{"compound": "rock-salt cadmium oxide (001)", "system": "film 21.2 angstroms in thickness", "method": "PBE+D3(BJ)", "density of states within about 0.2 eV of the Fermi energy [states/eV per atom]": 0.044}
{"compound": "monoclinic CoPdSi2", "space_group": "P21", "method": "revPBE", "density of states within about 0.2 eV of the Fermi energy [states/eV per atom]": 0.423}
{"compound": "MnP-type nickel monosilicide (100)", "space_group": "Pnma", "system": "film 10.4 angstroms in thickness", "method": "revPBE", "density of states within about 0.2 eV of the Fermi energy [states/eV per atom]": 0.398}
{"compound": "delta-hafnium nitride (001)", "system": "film 9.0 angstroms in thickness", "method": "DFT-LDA", "density of states within about 0.2 eV of the Fermi energy [states/eV per atom]": 0.432}
{"compound": "Cu", "space_group": "Fm-3m", "method": "GGA-PBEsol", "density of states within about 0.2 eV of the Fermi energy [states/eV per atom]": 0.298, "⟨vF⟩ [10⁵ m/s]": 10.95}
{"compound": "tetragonal WSi2", "space_group": "I4/mmm", "system": "(001) surface, 3.9 Å film", "method": "GGA-PBE", "density of states within about 0.2 eV of the Fermi energy [states/eV per atom]": 1.063}
{"compound": "PtCoO2 delafossite", "method": "GGA-PBEsol", "density of states within about 0.2 eV of the Fermi energy [states/eV per atom]": 0.190}
{"compound": "PdSn", "system": "thin (010)-oriented layer, thickness t ≈ 8 Å", "method": "DFT-LDA", "density of states within about 0.2 eV of the Fermi energy [states/eV per atom]": 0.452}
{"compound": "monoclinic WVS4", "space_group": "C2/m", "system": "2D form, number of layers: 1", "method": "r2SCAN+D3(BJ)-ATM", "density of states within about 0.2 eV of the Fermi energy [states/eV per atom]": 0.437}
{"compound": "AgAl", "space_group": "I41/amd", "system": "(001) surface, 8.4 Å film", "method": "r2SCAN meta-GGA", "remark": "doubtful", "density of states within about 0.2 eV of the Fermi energy [states/eV per atom]": 0.413}
{"compound": "RuNiAl2", "system": "thin (110)-oriented layer, thickness t ≈ 10 Å", "method": "r2SCAN meta-GGA", "density of states within about 0.2 eV of the Fermi energy [states/eV per atom]": 0.494}
{"compound": "tetragonal ScAu2 (001)", "space_group": "I4/mmm", "system": "film 17.6 angstroms in thickness", "method": "WC", "density of states within about 0.2 eV of the Fermi energy [states/eV per atom]": 0.569}